Computed values

Calculations on the reaction AlMe3 → AlMe2* + Me* (dissociative adsorption) on clean cobalt (0001) surface (0.84 nm² slab cell) with r2SCAN+rVV10 (remark: other bonds change too) yield a R(Al-C) in the transition-state geometry, bond broken of 2.15 Å and a lower bound on the imaginary vibrational wavenumber of the transition state of 50 1/cm. Calculations on Pt(CH3)2(CO)2 adsorbed on Si-terminated PtSi(011) (axes b < a < c) precovered with 3.8 N(CH3)2 per nm² (1.58 nm² cell) with r2SCAN+rVV10//rev-vdW-DF2 (remark: the same calculation in rev-vdW-DF2 missed its lab check on clean surfaces) yield an adsorption energy, with more negative values meaning stronger binding of -1.20 eV. With HISS, we obtain for antimony replacing indium (SbIn) in indium phosphide (net magnetization 1 μB (q = +1), 0 μB (q = 0)) (remark: such values missed their lab check) an emission linewidth at 0 K for hole capture by the 0 charge state of 0.16 eV. Calculations on CH3CHOH(ads) on Ir(111) at a preadsorbed hfac coverage of 1.9 nm⁻² (1.61 nm² cell, hfac: hexafluoroacetylacetonate) with r2SCAN+rVV10//rev-vdW-DF2 (remark: the same calculation in rev-vdW-DF2 missed its lab check on clean surfaces) yield a formation energy relative to CH4(g), H2O(g) and H2(g) of 0.96 eV.